Calculated properties

| Compound | Symmetry | System | Functional | Remark | Result |
|---|---|---|---|---|---|
| BaAlIn3 | I4mm | on the lattice of BaMgIn3 | r2SCAN+rVV10 | - | electronic DOS in a window of about ±0.2 eV centered on the Fermi energy 0.290 states/eV per atom |
| ScV2N | Cmmm | - | r2SCAN | - | formation energy per atom -0.83 eV per atom |
| hexagonal InHf4GeN2 | P-6m2 | - | PBEsol+SOC | doubtful: it includes the strain energy of another functional's geometry | formation energy per atom -1.22 eV per atom |
| tetragonal AgKRb4Te2H2 | I4/mmm | - | LDA | - | electron effective mass m* 0.32 m₀ |
| monoclinic ordered AlCuSTe0.5Se0.5 | Cm | - | HSE06 | - | lowest zone-centre optic mode frequency (negative when imaginary) 53.04 cm⁻¹ |
| tetragonal AlCuAu2 | P4/mmm | with the lattice vectors of Pt2CuAl | PBEsol | - | product of resistivity and electron mean free path in the ab plane 7.724 10⁻¹⁶ Ω m²; ρ0 × λ (∥ c) 8.006 10⁻¹⁶ Ω m² |
| hexagonal AlIrLa | P-62m | - | r2SCAN | - | density 9.457 g cm⁻³; mean nearest-neighbor separation 2.818 Å; lattice parameter a 7.128 Å; length of lattice vector c 4.287 Å; average first-shell bond length around the Ir site 2.893 Å |
| monoclinic ordered In0.25Ga0.25Al0.5Sb | Cm | - | GAM | - | calculated band-gap energy 0.40 eV |
| tetragonal ordered Ga0.2Al0.8P | I-4 | (110) in-plane biaxial strain of +0.5% | GFN1-xTB (tight binding) | - | atomic volume 21.8 Å3/atom |
| rhombohedral Al3VZr2 | R-3m | -2.4% uniaxial strain parallel to [0001] | PBEsol+DMFT | - | largest local d moment surviving at long times in the paramagnet 0.881 μ_B; maximum instantaneous local moment of a d shell 2.130 μ_B; quasi-particle mass in units of the bare band mass 1.392 |
| Ru2NiAl3 | P-3m1 | +3% biaxial strain in the (0001) plane | SevenNet-0 (machine-learned potential) | without LO-TO splitting | ω_max(Γ) 289 cm⁻¹ |
| HfNb2VC4 | I4/mmm | - | r2SCAN | - | lattice parameter a 4.463 Å; length of lattice vector c 8.864 Å; density 8.716 g cm⁻³; mean nearest-neighbor separation 2.204 Å |
| CdAlSiN3 | P21 | +3% biaxial strain in the (100) plane | PBEsol | - | lowest zone-centre optic mode frequency (negative when imaginary) 105.8 cm⁻¹ |
| trigonal Ti2WTaS8 | P3m1 | - | HSE06+D3(BJ) | - | formation energy per atom -1.27 eV per atom |
| Mn2RhB2 | Cmmm | +3% shear strain between [010] and [001] | HSE06 | - | magnetization M 1.57 μB/atom |
| A-La2O3 | - | +5.4% shear, axes [1-100] and [0001] | SCAN | - | strain energy 9.621 meV per atom; shear stress component 3.560 GPa |